First-principles data

Crystal & Space group & Functional & Remark & Formation energy [eV/atom] \\
\hline
GePb8C3 & P3m1, trigonal & MS2 & doubtful: it includes the strain energy of another functional's geometry & 0.88 \\
AgCuBi2O2Se2 & P-4m2, tetragonal & LAK & - & -0.69 \\
IrCoGe2Si2 & R-3m & PBEsol & - & -0.34 \\
Ru2NiAl & Fm-3m, cubic & r²SCAN & - & -0.20 \\
CsMg4SbP2 & P4/mmm, tetragonal & MACE-MPA-0+D3(BJ) (machine-learned potential) & - & -0.54 \\
WAu5 & Cmmm, orthorhombic & HSE06 & - & 0.46 \\
Ba2NiAl & R3m, rhombohedral & HSE06 & - & -0.13 \\
Na2PbSiSe4 & I-42m, tetragonal & HSE06 & - & -0.83 \\
TlHgSbBr6 & P312, trigonal & LDA & doubtful: it includes the strain energy of another functional's geometry & -0.84 \\
ScHfSb & P4/nmm, tetragonal & PBEsol & - & -0.71 \\
VZnCd2Sn3 & C2/m & HSE06 & not the ground state; doubtful: it includes the strain energy of another functional's geometry & 0.16 \\
CsRbMgI4 & Cmcm & PET-MAD-S 1.6 (machine-learned potential) & - & -1.67 \\
V3Mo3Sn2 & R-3, rhombohedral & HSE06 & - & -0.11 \\
Mo6SnPb & Pm-3, cubic & PBEsol & - & 0.18 \\
Mn2AlGa & P4/mmm & PBEsol & - & -0.21 \\
In2B2Al3Sb7 & R3m, rhombohedral & PBEsol & - & 0.22 \\
BaSrZn2 & R3m, rhombohedral & WC & - & -0.11 \\
KLiHgAs & R3m, rhombohedral & PBEsol & - & -0.31 \\
Hf8Ir4As3P & Cm, monoclinic & TM & doubtful: it includes the strain energy of another functional's geometry & -0.96 \\
Pb3Hg4STe6 & R3m, rhombohedral & PET-OMAD-S (machine-learned potential) & - & -0.14 \\
Cu2VSeS3 & Cm, monoclinic & r²SCAN & doubtful: it includes the strain energy of another functional's geometry & -0.59 \\
Co2TaSi2 & I4/mmm, tetragonal & RPA@r²SCAN & - & -0.36 \\
C20H13Br2As & P-1, triclinic & rVV10 & - & -0.03 \\
double perovskite Sr2CoNbO6 & Fm-3m, cubic & RPA@r²SCAN & - & -2.70 \\